Simulation summary

[transition-state theory on r²SCAN+rVV10] clean TiN(100) surface, reaction Mo(MeCp)(CO)2(NO) → O* + C8H7MoNO2* (Mo(MeCp)(CO)2(NO) = dicarbonyl(methylcyclopentadienyl)(nitrosyl)molybdenum) at a full inhibitor layer of acetylacetone (enol) (bound by Hacac → C5H7O2* + ½ H2; 3.4 per nm²), less one molecule per cell,, 1.78 nm² slab cell, gas phase at 10 Pa (remark: not checked against measurements; from a constrained structure, not a true saddle; the rate leaves out the wait in a deeper state, so may be far too fast; the top may be a constrained point on the way into the layer; with estimated vibrations): log10 of the site-normalized net reaction rate in s⁻¹ at 150 °C, with competing channels neglected = -1.6, log10 of the site-normalized net reaction rate in s⁻¹ at 250 °C, with competing channels neglected = -1.9
[transition-state theory on r²SCAN+rVV10] wurtzite ZnO(0001) surface hydroxylated with 5.6 OH/nm² at bridging sites, reaction Ru(EtCp)2 → Ru(EtCp)* + EtCp* (Ru(EtCp)2 = bis(ethylcyclopentadienyl)ruthenium), 1.08 nm² slab cell, gas phase at 10 Pa (remark: this method missed its lab check on sticking probabilities; crowded by its periodic images; the polar slab has an unscreened field; the saddle covers only part of the step): Arrhenius E_a of the reaction from the adsorbed state at 250 °C = 1.54 eV, lg(A/s⁻¹) for the forward reaction of the adsorbed reactant, T = 250 °C = 13.0, log10[k(250 °C)/s⁻¹] for the adsorbed precursor state reacting = -1.8, log10 of the rate constant of the reverse reaction in s⁻¹ at 250 °C = 2.0, lg(r_f / s⁻¹) per site, reverse reaction excluded, T = 250 °C = -5.1
[rev-vdW-DF2//r²SCAN+rVV10] amorphous SiO2 with 4.1 OH per nm², reaction O-H* + RuCpEt(CO)2 → O-Ru(C5H5)(CO)2* + C2H6 (RuCpEt(CO)2 = dicarbonyl(cyclopentadienyl)(ethyl)ruthenium) at a full inhibitor layer of acetic acid (bound by AcOH + OH* → C2H3O2* + H2O; 3.4 per nm²), 1.45 nm² cell (remark: not checked against measurements; a higher saddle may lie on the way; a spectator ligand has slipped on or left its metal; an unconfirmed saddle; one patch of a glass that a learned potential made; the slab has a lower form): apparent barrier (transition state vs. separated reactants) = 2.68 eV, ΔE‡ (from the adsorbed state) = 3.33 eV, E_TS(inhibited) − E_TS(uninhibited), each at its best site = 2.54 eV
[rev-vdW-DF2//r²SCAN+rVV10] bare Cu(111), reaction Ta(NtBu)(NMe2)3 → C10H26N4Ta* + H* (by C-H scission; Ta(NtBu)(NMe2)3 = (tert-butylimido)tris(dimethylamido)tantalum) at a full inhibitor layer of butanethiol (bound by BuSH → C4H9S* + ½ H2; 6.1 per nm²), 1.48 nm² cell (remark: not checked against measurements; a surface atom is drawn up, over an unknown barrier; from a constrained structure, not a true saddle): apparent barrier (transition state vs. separated reactants) = 3.52 eV, ΔE‡ (from the adsorbed state) = 4.04 eV, E_TS(inhibited) − E_TS(uninhibited), each at its best site = 3.96 eV
[transition-state theory on rev-vdW-DF2//r²SCAN+rVV10] clean Mo(110) surface, reaction AlCl3 → AlCl* + Cl* + Cl*, 1.12 nm² slab cell, gas phase at 10 Pa (remark: this method missed its lab check on sticking probabilities; an upper limit; no saddle was found): decadic logarithm of the reaction probability per incident molecule at 250 °C = 0.0
[transition-state theory on optB88-vdW//r²SCAN+rVV10] bare c-TaN(100) (distorted), reaction Hf(NEtMe)4 → C12H31HfN4* + H* (by C-H scission, on the surface's metal atoms; Hf(NEtMe)4 = tetrakis(ethylmethylamido)hafnium), 1.54 nm² slab cell, gas phase at 10 Pa (remark: r2SCAN+rVV10 missed its lab check on sticking probabilities; a structure isn't fully relaxed; its electronic state is in doubt; the ideal slab's distortion is peculiar to this cell; with estimated vibrations): Arrhenius E_a of the reaction from the adsorbed state at 250 °C = 1.01 eV, log10[k(250 °C)/s⁻¹] for the adsorbed precursor state reacting = 3.3, log10 of the rate constant of the reverse reaction in s⁻¹ at 250 °C = -5.4, decadic logarithm of the reaction probability per incident molecule at 250 °C = 0.0
[transition-state theory on rev-vdW-DF2//r²SCAN+rVV10] clean (001) surface of C54-TiSi2, reaction Ru(acac)3 → C15H20O6Ru* + H* (by C-H scission; Ru(acac)3 = tris(acetylacetonato)ruthenium), 1.57 nm² slab cell, gas phase at 10 Pa (remark: this method missed its lab check on sticking probabilities; crowded by its periodic images; other bonds change too; the slab has a lower form): log10 of the rate constant of the reverse reaction in s⁻¹ at 250 °C = 12.2, decadic logarithm of the reaction probability per incident molecule at 250 °C = 0.0
[ωB97M-V//r²SCAN+rVV10] amorphous HfO2 film surface with an areal OH density of 6.7/nm², reaction Hf(NMe2)4 → HfC8H24N4(H)* (in which the surface's O-H bond parts, with what it took from the surface in brackets; Hf(NMe2)4 = tetrakis(dimethylamido)hafnium) at a full inhibitor layer of imidazole (bound by imidazole + OH* → C3H3N2* + H2O; 3.3 per nm²), less one molecule per cell,, slab cell with a surface area of 1.19 nm² (remark: not checked against measurements; one patch of a glass that a learned potential made): reaction energy from the separated reactants to the adsorbed products = -2.24 eV
[transition-state theory on optB88-vdW//r²SCAN+rVV10] clean Ru(0001) surface, tricarbonyl(trimethylenemethane)ruthenium adsorbed on a full inhibitor layer of 1,3-diisopropylimidazol-2-ylidene (bound by IiPr → C9H15N2* + ½ H2; 1.9 per nm²), less one molecule per cell,, slab cell with a surface area of 1.57 nm² (remark: not checked against measurements; with estimated vibrations): Arrhenius E_a for molecular desorption at 250 °C = 3.18 eV, common logarithm of k_des in s⁻¹ for the molecularly adsorbed species leaving intact at 150 °C = -19.7, common logarithm of k_des in s⁻¹ for the molecularly adsorbed species leaving intact at 250 °C = -12.4, common logarithm of k_des in s⁻¹ for the molecularly adsorbed species leaving intact at 350 °C = -7.5
[transition-state theory on HSE06-D3(BJ)//r²SCAN+rVV10] amorphous Si3N4 with 4.3 NH2 and 4.3 NH per nm², reaction [C2H4S2]H* + Hf(NMe2)4 → [C2H4S2]Hf(NMe2)3* + HNMe2 (Hf(NMe2)4 = tetrakis(dimethylamido)hafnium) at a full inhibitor layer of 1,2-ethanedithiol (bound by ethanedithiol + NH2* → C2H5S2* + NH3; 3.4 per nm²), 1.16 nm² cell, gas at 10 Pa (remark: not checked against measurements; its edge-sharing tetrahedra may be unusually reactive; one patch of a glass that a learned potential made; the reference layer relaxed to a lower form; the slab has a lower form; the top may be a constrained point on the way into the layer; with estimated vibrations): log10 of the site-normalized net reaction rate in s⁻¹ at 150 °C, with competing channels neglected = 3.8, log10 of the site-normalized net reaction rate in s⁻¹ at 250 °C, with competing channels neglected = 2.7, log10 of the site-normalized net reaction rate in s⁻¹ at 350 °C, with competing channels neglected = 1.8
[transition-state theory on rev-vdW-DF2//r²SCAN+rVV10] clean W(110) surface, reaction [C4H9S]* + Mo(cht)(CO)3 → [C4H9S]Mo(cht)(CO)2* + CO (Mo(cht)(CO)3 = tricarbonyl(cycloheptatriene)molybdenum) at a full inhibitor layer of butanethiol (bound by BuSH → C4H9S* + ½ H2; 6.1 per nm²), 1.48 nm² slab cell, gas phase at 10 Pa (remark: not checked against measurements; from a constrained structure, not a true saddle; its electronic state is in doubt; the final products' energy is unknown; with estimated vibrations): log10 of the site-normalized net reaction rate in s⁻¹ at 150 °C, with competing channels neglected = -96.4, log10 of the site-normalized net reaction rate in s⁻¹ at 250 °C, with competing channels neglected = -78.9, log10 of the site-normalized net reaction rate in s⁻¹ at 350 °C, with competing channels neglected = -66.9
[transition-state theory on r²SCAN+rVV10] 1 ML H(fcc)/Co(0001), reaction Mo(CO)6 → Mo(CO)5* + CO*, 0.84 nm² slab cell, gas phase at 10 Pa (remark: this method missed its lab check on sticking probabilities; another reaction may be faster): Arrhenius E_a of the reaction from the adsorbed state at 250 °C = 1.16 eV, lg(A/s⁻¹) for the forward reaction of the adsorbed reactant, T = 250 °C = 12.0, log10[k(250 °C)/s⁻¹] for the adsorbed precursor state reacting = 0.9, log10 of the rate constant of the reverse reaction in s⁻¹ at 250 °C = 4.0, lg(r_f / s⁻¹) per site, reverse reaction excluded, T = 250 °C = -8.0